Relaxed structures from a DFT study of interstitial H near the interface of SiO2 on Si(111)

They can include metastable forms and reference structures, such as a clean host or a free molecule. Learned potentials proposed many of the starting structures, and made any amorphous part.

A periodic cell (H7O85Si182, charge -1), relaxed in r2SCAN:
274
Lattice="11.5491 0 0 0 13.3358 0 -0.2515 0.7446 30.4363" pbc="T T T"
Si 9.549 3.636 0.552
Si 7.624 0.209 0.652
Si 11.441 0.285 0.685
Si 1.963 3.452 0.729
Si 0.04 6.904 0.728
Si 3.767 6.936 0.732
Si 1.856 10.273 0.713
Si 5.604 10.339 0.684
Si 9.586 10.264 0.674
Si 3.785 0.389 0.769
Si 5.68 3.599 0.811
Si 7.621 6.858 0.845
Si 7.588 9.171 1.346
Si 7.656 2.468 1.392
Si 11.463 2.51 1.43
Si 1.853 12.52 1.423
Si 1.906 5.719 1.477
Si 9.617 5.813 1.48
Si 11.494 9.139 1.485
Si 3.756 9.154 1.521
Si 5.68 12.527 1.498
Si 9.548 12.474 1.483
Si 5.667 5.815 1.579
Si 3.825 2.499 1.744
Si 7.619 9.152 3.749
Si 7.654 2.465 3.785
Si 11.477 2.487 3.812
Si 1.88 5.766 3.843
Si 9.592 5.797 3.835
Si 11.482 9.135 3.836
Si 1.853 12.491 3.8
Si 9.554 12.473 3.835
Si 5.691 5.812 3.91
Si 3.778 9.145 3.865
Si 5.696 12.492 3.853
Si 3.799 2.479 4.035
Si 9.562 1.361 4.616
Si 7.648 4.688 4.6
Si 11.495 4.687 4.646
Si 1.853 8.006 4.613
Si 5.715 8.049 4.632
Si 9.538 8.034 4.591
Si 3.765 11.376 4.632
Si 7.623 11.356 4.603
Si 11.485 11.365 4.608
Si 1.831 1.354 4.653
Si 5.749 1.357 4.673
Si 3.783 4.71 4.726
Si 1.842 1.343 7.012
Si 5.736 1.342 7.018
Si 9.562 1.351 6.982
Si -0.057 4.686 6.995
Si 7.648 4.688 6.961
Si 1.859 8.011 6.969
Si 5.717 8.037 6.989
Si 9.55 8.024 6.964
Si 7.635 11.347 6.966
Si 3.775 11.363 6.994
Si 11.483 11.357 6.966
Si 3.787 4.698 7.053
Si 3.785 0.246 7.796
Si 7.649 0.221 7.785
Si 11.47 0.227 7.796
Si 1.854 3.569 7.791
Si 5.731 3.574 7.765
Si 9.56 3.576 7.762
Si 3.786 6.927 7.785
Si 7.631 6.909 7.772
Si 11.479 6.916 7.763
Si 1.844 10.233 7.758
Si 9.559 10.244 7.761
Si 5.707 10.256 7.777
Si 1.86 3.567 10.136
Si 5.739 3.564 10.107
Si 9.563 3.575 10.112
Si -0.058 6.912 10.125
Si 3.788 6.911 10.133
Si 7.631 6.906 10.139
Si 1.839 10.22 10.114
Si 5.711 10.246 10.135
Si 9.564 10.242 10.125
Si 7.643 13.548 10.14
Si -0.074 13.553 10.157
Si 3.787 13.575 10.166
Si 7.655 2.438 10.897
Si -0.077 2.455 10.9
Si 3.806 2.49 10.905
Si 1.865 5.788 10.915
Si 5.699 5.772 10.908
Si 9.568 5.801 10.899
Si 3.773 9.137 10.897
Si 7.644 9.138 10.916
Si 1.857 12.427 10.921
Si -0.085 9.12 10.951
Si 9.549 12.448 10.967
Si 5.711 12.454 10.957
Si 7.67 2.426 13.245
Si -0.068 2.45 13.244
Si 9.581 5.799 13.249
Si 3.77 9.126 13.238
Si 3.821 2.519 13.254
Si 1.874 5.781 13.274
Si 5.69 5.751 13.261
Si -0.101 9.105 13.329
Si 7.647 9.135 13.275
Si 1.865 12.396 13.278
Si 5.708 12.444 13.328
Si 9.536 12.447 13.339
Si 1.899 1.333 13.868
Si 5.705 7.993 13.921
Si 5.719 1.368 14.028
Si -0.056 4.668 14.04
Si 7.662 4.657 13.953
Si 1.859 8.001 14.038
Si 9.584 1.347 14.116
Si 9.51 7.983 14.148
Si -0.096 11.334 14.113
Si 3.791 11.305 14.127
Si 3.764 4.711 14.203
Si 7.619 11.328 14.177
Si 1.954 1.313 16.153
Si 5.708 7.997 16.22
Si 7.68 4.614 16.269
Si 5.709 1.382 16.367
Si -0.034 4.676 16.391
Si 1.858 8 16.377
Si 9.62 1.362 16.504
Si 9.463 7.914 16.548
Si -0.13 11.32 16.483
Si 3.81 11.252 16.506
Si 7.603 11.319 16.579
Si 3.756 4.769 16.656
Si 3.816 13.529 17.063
Si 0.087 13.589 17.085
Si 1.819 3.436 17.162
Si 5.754 3.616 17.151
Si 9.6 3.618 17.236
Si 7.428 6.747 17.172
Si -0.053 6.894 17.18
Si 1.793 10.198 17.166
Si 7.615 13.624 17.163
Si 3.84 7.135 17.329
Si 5.725 10.058 17.31
Si 9.508 10.137 17.337
H 3.779 13.642 18.54
O 1.514 2.99 18.741
O 6.885 6.398 18.714
O 0.556 13.775 18.666
O 7.421 0.531 18.784
O 6.028 3.833 18.772
O 1.633 10.076 18.783
O 9.679 3.787 18.884
O 4.034 7.69 18.855
O 5.744 9.564 18.852
O 9.515 9.932 18.983
Si -0.018 6.8 19.525
Si 1.196 1.629 19.566
Si 6.49 5.121 19.654
H 3.94 10.431 19.839
O 10.046 6.218 19.936
Si 4.39 9.011 19.906
H 1.013 5.845 19.998
O 7.937 11.668 20.068
Si 8.017 13.268 20.148
Si 9.427 4.735 20.189
O 0.258 8.276 20.165
Si 1.469 9.384 20.236
O 2.548 1.111 20.283
O 9.534 13.774 20.334
Si 8.837 10.363 20.391
O 7.838 4.753 20.466
O 0.117 1.901 20.731
O 5.267 5.383 20.692
O 2.817 8.667 20.733
O 7.916 9.234 21.074
O 5.359 8.654 21.235
O 1.027 10.602 21.21
Si 10.622 0.883 21.436
O 7.193 13.798 21.399
O 10.117 4.157 21.512
O 9.964 10.751 21.47
O 4.784 1.453 21.557
Si 3.184 1.512 21.704
H 2.006 7.506 21.827
O -0.163 12.896 21.945
Si -0.173 11.277 22.025
O 2.722 3.014 22.114
Si 6.623 9.223 22.059
Si 5.223 5.539 22.303
Si 6.053 0.931 22.396
O 1.535 7.031 22.547
O 9.977 1.776 22.637
O 6.35 10.726 22.62
O 6.695 6.098 22.662
Si 10.41 3.338 22.859
O 4.045 6.494 22.863
O 2.669 13.832 22.866
O 5.13 4.133 23.107
O 0.406 3.375 23.231
O 6.672 2.072 23.345
O 5.586 13.074 23.355
Si 1.972 3.441 23.493
O 7.018 8.45 23.464
Si 2.591 6.432 23.599
O -0.023 10.871 23.572
Si 6.054 11.642 23.899
O 2.352 4.894 24.003
Si 7.029 6.929 23.996
O 9.69 4.034 24.114
Si 6.031 3.3 24.15
Si 2.283 0.78 24.421
O 2.38 2.376 24.65
O 8.434 6.377 24.628
O 0.755 13.691 24.684
O 7.237 4.098 24.839
O 4.833 11.117 24.816
H 9.87 13.11 24.849
O 2.304 10.936 24.926
O 7.351 11.805 24.873
O 2.401 7.175 25.041
Si 0.723 10.623 24.967
Si 8.662 4.812 25.055
O 5.817 6.612 25.054
O 5.078 2.818 25.367
O 0.592 9.077 25.35
O 3.299 13.307 25.387
Si 3.544 11.715 25.581
Si 11.113 13.11 25.615
Si 1.482 7.966 26.097
O 0.038 11.612 26.054
Si 7.556 12.018 26.461
O 9.127 4.703 26.607
Si 5.744 6.267 26.633
O 7.554 13.587 26.843
O 10.909 0.681 26.931
Si 5.097 3.243 26.926
O 8.953 11.325 26.907
O 5.787 4.706 27.044
O 0.357 7.149 26.964
O 7.058 7.015 27.167
O 2.479 8.614 27.209
O 3.759 11.47 27.174
O 4.383 6.816 27.276
O 6.376 11.313 27.285
O 3.625 3.298 27.567
O 5.913 2.133 27.762
O 8.474 2.475 27.812
O 10.94 3.185 27.826
O 10.642 9.395 27.811
O 1.551 1.764 27.92
Si 9.43 3.76 27.887
Si 7.32 1.383 27.967
Si -0.051 1.678 28.038
Si 3.781 8.104 28.016
O 4.915 9.251 28.013
Si 5.02 10.861 27.993
O 9.485 7.071 28.11
Si 10.925 7.805 28.075
Si 9.315 10.289 28.09
O 8.072 9.251 28.241
Si 7.982 7.638 28.294
Si 2.687 2.624 28.68
O 9.227 4.481 29.331
O 7.356 0.742 29.45
O 11.067 1.082 29.479
O 0.037 7.625 29.535
O 3.41 7.704 29.529
O 9.466 11.12 29.467
O 5.053 11.367 29.521
O 3.515 1.568 29.604
O 1.995 3.807 29.572
O 7.283 7.235 29.679
H 1.623 10.965 29.657
H 5.266 4.363 29.766

A periodic cell (H7O85Si182, charge -1), relaxed in r2SCAN:
274
Lattice="11.5491 0 0 0 13.3358 0 -0.2515 0.7446 30.4363" pbc="T T T"
Si 7.599 0.214 0.641
Si 9.538 3.636 0.551
Si 9.6 10.293 0.639
Si 11.455 0.304 0.686
Si 0.024 6.918 0.72
Si 3.748 6.938 0.723
Si 1.855 10.292 0.706
Si 5.612 10.36 0.66
Si 3.775 0.405 0.796
Si 1.934 3.47 0.778
Si 5.667 3.613 0.821
Si 7.612 6.864 0.817
Si 7.599 9.186 1.307
Si 7.641 2.475 1.385
Si 1.85 12.531 1.444
Si 11.442 2.52 1.458
Si 1.887 5.741 1.49
Si 9.604 5.821 1.468
Si 3.761 9.167 1.49
Si 11.491 9.156 1.471
Si 5.669 12.536 1.511
Si 9.545 12.498 1.456
Si 5.658 5.833 1.569
Si 3.814 2.517 1.764
Si 7.624 9.172 3.721
Si 7.648 2.482 3.779
Si 11.468 2.502 3.829
Si 1.873 5.79 3.85
Si 9.587 5.815 3.825
Si 3.781 9.163 3.842
Si 11.48 9.154 3.825
Si 1.852 12.507 3.815
Si 9.552 12.494 3.816
Si 5.69 5.836 3.9
Si 5.694 12.508 3.861
Si 3.796 2.5 4.051
Si 9.552 1.376 4.616
Si 7.644 4.708 4.592
Si 11.488 4.708 4.646
Si 1.855 8.032 4.604
Si 5.72 8.074 4.616
Si 9.536 8.054 4.58
Si 3.765 11.389 4.632
Si 7.627 11.371 4.592
Si 11.477 11.383 4.604
Si 1.827 1.372 4.663
Si 5.747 1.377 4.676
Si 3.783 4.736 4.722
Si 1.841 1.366 7.019
Si 5.737 1.37 7.019
Si 9.558 1.374 6.977
Si -0.057 4.711 6.993
Si 3.792 4.727 7.046
Si 7.648 4.715 6.954
Si 1.863 8.038 6.96
Si 9.551 8.048 6.957
Si 5.722 8.064 6.977
Si 3.778 11.382 6.993
Si 7.639 11.367 6.959
Si 11.479 11.377 6.964
Si 7.649 0.243 7.779
Si 11.463 0.25 7.791
Si 3.788 0.268 7.791
Si 1.86 3.599 7.783
Si 5.734 3.605 7.764
Si 9.558 3.601 7.753
Si 7.632 6.936 7.77
Si 11.484 6.941 7.754
Si 3.792 6.955 7.777
Si 1.845 10.257 7.754
Si 5.712 10.279 7.775
Si 9.56 10.264 7.765
Si 1.873 3.6 10.126
Si 5.745 3.602 10.108
Si 9.565 3.603 10.102
Si -0.049 6.937 10.116
Si 3.796 6.941 10.126
Si 7.635 6.938 10.141
Si 1.844 10.246 10.11
Si 5.719 10.274 10.135
Si 9.568 10.265 10.133
Si -0.083 13.581 10.149
Si 7.645 13.576 10.13
Si 3.795 0.265 10.158
Si -0.066 2.49 10.872
Si 3.817 2.517 10.894
Si 7.657 2.467 10.889
Si 1.877 5.821 10.916
Si 5.704 5.81 10.922
Si 9.575 5.83 10.887
Si -0.075 9.14 10.949
Si 3.78 9.162 10.892
Si 7.645 9.167 10.933
Si 1.854 12.461 10.895
Si 5.722 12.484 10.952
Si 9.541 12.472 10.97
Si -0.047 2.493 13.207
Si 3.841 2.537 13.242
Si 7.678 2.458 13.234
Si 9.594 5.831 13.235
Si 3.778 9.157 13.235
Si 1.851 12.441 13.241
Si 1.893 5.815 13.28
Si 5.699 5.795 13.285
Si -0.084 9.125 13.327
Si 7.655 9.176 13.3
Si 5.728 12.482 13.322
Si 9.521 12.479 13.343
Si 1.908 1.371 13.847
Si 7.677 4.691 13.942
Si 5.736 1.398 14.043
Si -0.042 4.701 14.024
Si 5.71 8.044 13.965
Si 9.612 1.395 14.073
Si 1.881 8.032 14.066
Si 9.524 8.009 14.143
Si -0.1 11.361 14.074
Si 3.785 11.359 14.054
Si 3.777 4.719 14.2
Si 7.609 11.358 14.237
Si 1.949 1.331 16.131
Si 7.699 4.644 16.255
Si 5.702 8.044 16.281
Si 5.747 1.387 16.388
Si 9.652 1.408 16.438
Si -0.018 4.708 16.372
Si 1.892 8.027 16.423
Si 3.758 11.342 16.406
Si 11.389 11.336 16.429
Si 9.485 7.94 16.54
Si 3.767 4.709 16.652
Si 7.573 11.352 16.676
Si 0.082 13.594 17.038
Si 1.784 10.264 17.122
Si 3.817 13.585 17.057
Si 1.79 3.426 17.174
Si 5.804 3.619 17.158
Si 9.625 3.657 17.235
Si 7.454 6.778 17.161
Si -0.033 6.917 17.18
Si 7.693 13.687 17.182
Si 3.863 7.031 17.317
Si 5.581 10.157 17.312
Si 9.508 10.151 17.341
H 3.744 13.642 18.534
O 0.551 13.73 18.615
O 7.785 0.763 18.736
O 1.437 2.965 18.733
O 6.909 6.459 18.71
O 6.146 3.863 18.76
O 1.675 10.283 18.753
O 9.737 3.889 18.871
O 4.141 7.409 18.922
O 5.248 9.813 18.907
O 9.619 9.904 18.972
Si 0.181 6.794 19.513
Si 1.104 1.594 19.559
Si 6.564 5.158 19.649
H 1.233 5.812 19.87
Si 4.556 8.688 19.875
H 6.175 12.947 19.919
O 10.278 6.232 20.06
O 0.621 8.254 20.118
O 7.944 11.575 20.054
Si 9.529 4.784 20.22
Si 1.633 9.533 20.18
Si 7.665 13.227 20.16
O 2.468 1.104 20.277
Si 8.921 10.367 20.375
O 7.934 4.899 20.459
O 9.382 13.515 20.451
O 3.16 9.148 20.552
O -0.044 1.831 20.65
O 5.301 5.357 20.658
O 8.049 9.16 21.04
O 5.569 8.427 21.134
O 1.136 10.607 21.263
Si 10.486 0.774 21.396
O 4.757 1.448 21.526
O 10.117 4.117 21.547
O 10.071 10.667 21.455
O 7.346 0.738 21.563
Si 3.16 1.483 21.676
O -0.119 12.887 21.936
Si 6.773 9.096 22.026
Si -0.116 11.284 22.022
O 2.682 2.978 22.111
Si 5.177 5.484 22.267
Si 6.008 0.892 22.393
O 1.399 6.888 22.584
O 6.363 10.547 22.6
O 9.974 1.7 22.653
O 6.635 6.038 22.666
O 3.937 6.428 22.754
O 2.665 13.786 22.834
Si 10.398 3.245 22.868
H 0.619 7.308 22.952
O 5.088 4.076 23.054
O 5.524 12.879 23.122
O 0.389 3.355 23.262
O 7.153 8.341 23.437
Si 1.957 3.38 23.506
O 6.361 1.885 23.618
Si 2.544 6.352 23.6
O 0.002 10.848 23.569
Si 6.044 11.545 23.817
O 2.377 4.82 24.044
Si 7.043 6.835 23.992
O 9.655 3.905 24.139
Si 5.887 3.278 24.206
Si 2.297 0.712 24.39
O 2.367 2.303 24.645
O 8.432 6.256 24.615
O 0.785 13.596 24.684
O 7.176 4.016 24.821
O 4.841 11.033 24.773
O 7.318 11.801 24.815
O 2.312 10.88 24.939
H 9.881 13.095 24.885
O 5.813 6.57 25.044
O 2.395 7.151 25.017
Si 0.729 10.592 24.966
Si 8.616 4.688 25.054
O 0.59 9.027 25.302
O 3.348 13.251 25.331
O 4.885 3.066 25.452
Si 3.573 11.662 25.549
Si 11.136 13.067 25.629
Si 1.487 7.945 26.089
O 0.034 11.556 26.068
Si 7.533 11.987 26.408
O 9.055 4.622 26.616
Si 5.77 6.313 26.644
O 7.501 13.545 26.838
O 8.937 11.305 26.863
O 10.985 13.983 26.947
Si 5.104 3.365 27.012
O 0.361 7.137 26.961
O 5.891 4.781 27.149
O 7.045 7.165 27.114
O 3.779 11.445 27.148
O 2.48 8.611 27.188
O 6.379 11.231 27.228
O 4.383 6.833 27.256
O 5.933 2.171 27.707
O 3.677 3.451 27.739
O 10.945 3.175 27.794
O 10.645 9.394 27.781
O 1.602 1.833 27.883
O 8.513 2.382 27.865
Si 9.421 3.704 27.894
Si 7.295 1.353 27.956
Si 0.003 1.689 28.022
Si 3.765 8.097 28.025
Si 5.03 10.851 27.986
O 9.473 7.075 28.07
Si 10.917 7.804 28.059
O 4.89 9.246 28.089
Si 9.336 10.314 28.076
Si 7.984 7.673 28.288
O 8.103 9.283 28.323
Si 2.687 2.676 28.73
O 9.232 4.45 29.329
O 7.266 0.719 29.444
O 9.522 11.174 29.433
O 11.151 1.112 29.48
O 0.013 7.628 29.525
O 3.362 7.66 29.519
O 5.092 11.416 29.494
O 3.496 1.59 29.635
O 1.926 3.811 29.623
H 1.614 11.008 29.65
O 7.278 7.211 29.652
H 5.247 4.375 29.779

A periodic cell (H7O85Si182, charge -1), relaxed in r2SCAN:
274
Lattice="11.5491 0 0 0 13.3358 0 -0.2515 0.7446 30.4363" pbc="T T T"
Si 9.549 3.63 0.549
Si 7.615 0.204 0.642
Si 11.442 0.287 0.684
Si 1.956 3.456 0.736
Si 0.032 6.907 0.723
Si 3.754 6.939 0.73
Si 1.86 10.282 0.706
Si 5.607 10.342 0.676
Si 9.591 10.269 0.656
Si 3.786 0.394 0.775
Si 5.68 3.609 0.797
Si 7.618 6.859 0.837
Si 7.594 9.176 1.333
Si 7.651 2.47 1.376
Si 11.46 2.513 1.433
Si 1.855 12.526 1.425
Si 1.898 5.724 1.479
Si 9.613 5.813 1.473
Si 11.497 9.145 1.473
Si 3.758 9.159 1.513
Si 5.678 12.528 1.501
Si 9.547 12.478 1.47
Si 5.662 5.824 1.571
Si 3.829 2.51 1.737
Si 7.631 9.168 3.74
Si 7.66 2.481 3.769
Si 11.485 2.503 3.81
Si 1.886 5.784 3.843
Si 9.6 5.812 3.829
Si 11.492 9.151 3.826
Si 1.864 12.507 3.8
Si 9.563 12.488 3.825
Si 5.698 5.83 3.902
Si 3.788 9.162 3.858
Si 5.706 12.505 3.855
Si 3.813 2.5 4.026
Si 1.847 1.377 4.639
Si 9.568 1.38 4.602
Si 7.655 4.705 4.59
Si 11.502 4.706 4.642
Si 1.864 8.026 4.608
Si 5.727 8.068 4.624
Si 9.55 8.051 4.584
Si 3.775 11.392 4.631
Si 7.636 11.371 4.6
Si 11.494 11.38 4.602
Si 5.761 1.376 4.666
Si 3.793 4.731 4.721
Si 1.867 1.379 6.992
Si 5.756 1.373 7.01
Si 9.578 1.383 6.964
Si -0.04 4.717 6.991
Si 3.806 4.728 7.047
Si 7.664 4.715 6.952
Si 1.878 8.04 6.965
Si 5.737 8.065 6.982
Si 9.569 8.051 6.958
Si -0.048 11.382 6.961
Si 3.793 11.39 6.992
Si 7.656 11.372 6.965
Si -0.056 0.266 7.758
Si 3.804 0.28 7.782
Si 7.671 0.252 7.774
Si 1.874 3.603 7.783
Si 5.749 3.606 7.762
Si 9.578 3.607 7.753
Si -0.049 6.946 7.761
Si 7.65 6.935 7.764
Si 3.806 6.957 7.781
Si 1.864 10.261 7.758
Si 5.727 10.283 7.773
Si 9.581 10.268 7.763
Si -0.038 0.272 10.105
Si 3.814 0.283 10.149
Si 7.676 0.253 10.127
Si 1.888 3.611 10.129
Si 5.765 3.61 10.106
Si 9.59 3.617 10.104
Si 7.657 6.942 10.131
Si -0.029 6.951 10.126
Si 3.816 6.95 10.13
Si 1.871 10.258 10.117
Si 5.739 10.282 10.132
Si 9.596 10.274 10.129
Si -0.047 2.498 10.885
Si 3.833 2.534 10.898
Si 7.683 2.48 10.885
Si 1.896 5.831 10.919
Si 5.726 5.817 10.918
Si 9.596 5.843 10.896
Si 3.806 9.171 10.904
Si 7.668 9.168 10.916
Si 1.875 12.48 10.887
Si 5.739 12.499 10.932
Si 9.607 12.5 10.92
Si -0.049 9.157 10.961
Si -0.032 2.505 13.23
Si 7.703 2.479 13.232
Si 3.852 2.57 13.249
Si 9.614 5.853 13.249
Si 3.817 9.173 13.249
Si 1.888 12.457 13.234
Si 1.913 5.83 13.284
Si 5.722 5.82 13.279
Si -0.054 9.146 13.346
Si 7.674 9.177 13.275
Si 5.744 12.493 13.294
Si 9.616 12.511 13.275
Si 1.93 1.384 13.861
Si 7.694 4.711 13.945
Si 5.752 1.415 14.001
Si -0.023 4.718 14.035
Si 5.738 8.05 14.005
Si 9.621 1.398 14.088
Si 1.915 8.044 14.065
Si -0.044 11.381 14.111
Si 3.8 11.376 14.071
Si 7.704 11.407 14.062
Si 3.803 4.76 14.212
Si 9.544 8.037 14.151
Si 1.996 1.365 16.151
Si 5.749 1.428 16.337
Si 7.71 4.684 16.261
Si 5.764 8.173 16.326
Si 0 4.726 16.39
Si 1.928 8.043 16.42
Si 3.888 11.309 16.42
Si 7.687 11.399 16.406
Si 9.657 1.418 16.475
Si -0.055 11.354 16.497
Si 9.499 7.973 16.557
Si 3.804 4.823 16.68
Si 3.861 13.568 17.037
Si 5.802 3.652 17.137
Si 0.118 13.636 17.06
Si 7.661 13.659 17.097
Si 1.849 3.485 17.174
Si 9.627 3.668 17.225
Si 7.455 6.812 17.192
Si -0.015 6.944 17.17
Si 1.895 10.242 17.192
Si 5.837 10.31 17.247
Si 9.533 10.214 17.303
Si 3.922 7.192 17.4
H 3.833 13.658 18.516
O 0.551 0.477 18.655
O 7.437 0.486 18.726
O 1.509 3.027 18.75
O 6.92 6.423 18.738
O 6.104 3.839 18.761
O 1.77 10.019 18.817
O 9.687 3.805 18.884
O 4.148 7.663 18.991
O 9.467 10.048 18.962
H 5.155 10.464 19.196
Si 0.011 6.801 19.504
Si 1.193 1.656 19.558
Si 6.524 5.128 19.656
O 4.493 10.279 19.918
H 1.064 5.865 19.966
O 10.087 6.219 19.953
Si 7.998 13.303 20.128
Si 9.45 4.742 20.196
O 0.255 8.277 20.175
O 7.875 11.704 20.195
O 2.544 1.132 20.271
Si 4.239 8.723 20.255
Si 1.438 9.395 20.262
O 9.528 13.786 20.297
Si 8.778 10.383 20.385
O 7.864 4.785 20.496
O 0.125 1.89 20.747
O 5.265 5.348 20.67
O 2.751 8.706 20.918
O 7.828 9.21 20.977
O 0.961 10.629 21.18
O 7.189 0.607 21.34
Si 10.601 0.88 21.417
O 5.389 8.335 21.374
O 10.14 4.157 21.52
O 9.903 10.672 21.505
O 4.75 1.455 21.575
Si 3.153 1.492 21.711
Si 11.306 11.257 22.026
O 11.305 12.87 21.954
Si 6.642 9.106 22.082
O 2.681 2.978 22.169
Si 5.151 5.49 22.279
Si 6.029 0.91 22.376
O 9.967 1.767 22.626
O 6.289 10.584 22.631
O 6.602 6.07 22.684
O 1.266 6.683 22.653
O 3.871 6.378 22.759
O 2.633 13.781 22.845
Si 10.403 3.322 22.863
H 0.556 7.227 22.996
O 5.098 4.081 23.081
O 5.589 12.968 23.231
O 0.385 3.393 23.291
O 6.599 1.99 23.421
O 7.145 8.382 23.469
Si 1.951 3.375 23.566
Si 2.498 6.298 23.632
O -0.049 10.818 23.561
Si 6.027 11.569 23.866
Si 7.013 6.87 24.009
O 9.642 3.978 24.115
Si 5.97 3.262 24.158
O 2.414 4.78 24.155
Si 2.244 0.691 24.404
O 8.409 6.305 24.632
O 2.318 2.273 24.69
O 0.722 13.577 24.652
O 7.186 4.055 24.839
O 4.806 11.069 24.795
O 7.318 11.769 24.844
O 2.275 10.866 24.934
H 9.83 13.071 24.877
O 2.373 7.163 25.008
Si 0.691 10.574 24.959
Si 8.619 4.743 25.065
O 5.777 6.609 25.053
O 0.557 9.013 25.304
O 4.997 2.84 25.378
O 3.277 13.236 25.361
Si 3.522 11.651 25.575
Si 11.085 13.051 25.622
Si 1.465 7.938 26.092
O -0.002 11.544 26.055
Si 7.527 11.988 26.434
O 9.087 4.65 26.613
Si 5.719 6.265 26.637
O 7.515 13.555 26.827
Si 5.077 3.252 26.937
O 8.927 11.302 26.885
O 10.936 13.971 26.932
O 5.785 4.707 27.049
O 0.345 7.122 26.961
O 7.029 7.032 27.154
O 2.464 8.603 27.185
O 3.74 11.425 27.168
O 4.35 6.8 27.276
O 6.352 11.268 27.251
O 3.617 3.322 27.598
O 5.909 2.13 27.739
O 8.48 2.418 27.825
O 10.934 3.153 27.794
O 10.625 9.373 27.783
O 1.559 1.754 27.918
Si 9.421 3.714 27.89
Si 7.298 1.351 27.959
Si -0.042 1.655 28.031
Si 3.754 8.09 28.02
O 4.896 9.226 28.03
Si 5.008 10.836 27.992
O 9.464 7.053 28.083
Si 10.904 7.786 28.067
Si 9.305 10.278 28.076
O 8.064 9.242 28.247
Si 7.966 7.63 28.286
Si 2.677 2.624 28.694
O 9.235 4.452 29.325
O 9.475 11.117 29.444
O 7.316 14.047 29.441
O 11.072 1.077 29.476
O 0.014 7.617 29.525
O 3.364 7.695 29.525
O 5.061 11.367 29.508
O 3.515 1.571 29.609
O 1.968 3.8 29.577
H 1.631 10.981 29.649
O 7.276 7.218 29.671
H 5.265 4.379 29.752
